## NbF3 adsorbate on NbSi2(10-12), Si-terminated
rev-vdW-DF2 results
remark: the surface itself rearranges; some starts fell apart, so it may be short-lived
shortest bond from adsorbate Nb to surface Si: 2.58 Å
shortest bond from adsorbate Nb to surface Nb: 2.95 Å
shortest bond from adsorbate F to surface Nb: 2.25 Å
longest Nb-F bond length within the adsorbate: 2.07 Å